Calculated properties

The etch step CH3Cl(g) → CH3 (on 1 O) + Cl (on 3 Y) (CH3Cl breaking its C-Cl bond) on bare bixbyite Y2O3(111) (1.94 nm² cell) was studied in HSE06-D3(BJ)//r2SCAN+rVV10 (remark: not checked against measurements; a lower path may exist), where its activation energy from the adsorbed state equals 1.64 eV, its TS energy relative to isolated reactants equals 0.72 eV and its ΔE‡_rev equals 3.99 eV.

The etch step (*Ge)2(*GeH)Ge(SH) + HBr(g) → (*Ge)2(*GeH)GeBr + H2S(g) (HBr replacing SH) on Ge(100)-(2×1) saturated with coadsorbed SH and H (one of each per dimer, SH in a same-side arrangement along the row) (Ge site (starting bonds S 2.27, Ge 2.45, Ge 2.46, Ge 2.51 Å) whose 2.27 Å bond is broken, cell area 1.28 nm²) was studied in HSE06-D3(BJ)//r2SCAN+rVV10 with a CCSD(T) cluster correction (remark: r2SCAN+rVV10 missed its lab check on barriers), where its activation energy from the adsorbed state equals 0.79 eV, its TS energy relative to isolated reactants equals 0.49 eV and its E(TS) − E(adsorbed products) equals 1.09 eV.

Within RPBE//r2SCAN+rVV10, the ligand transfer O* + Hacnac → O-H* + acnac* (acnac = 4-iminopent-2-en-2-olate), which hands acnac to a top Al atom (originally bonded to 3 O) on unmodified α-Al₂O₃(0001) surface (1.37 nm² surface cell) (remark: not checked against measurements) is found to have an activation energy from the adsorbed state of 0.65 eV, a transition state energy with respect to the separated reactants of -0.51 eV and a backward reaction barrier of 0.99 eV.

The etch step H2O2(g) → H2O (near the surface, with no covalent bond to it) + O (on the site's neighbour Si and the site's own Si), with the surface's Si-Si (the named bond) parted (the first reaction of H2O2 near the Si-Si back bond of (*Si)2(*SiH)Si(OH)) on H-terminated Si(100)-(2×1) (one H per dimer atom) (1.18 nm² surface cell) was studied in rev-vdW-DF2//r2SCAN+rVV10 (remark: r2SCAN+rVV10 missed its lab check on barriers; a lower path may exist; another bond may react more easily), where its activation energy from the adsorbed state equals 0.64 eV, its TS energy relative to isolated reactants equals 0.17 eV and its ΔE‡_rev equals 5.20 eV.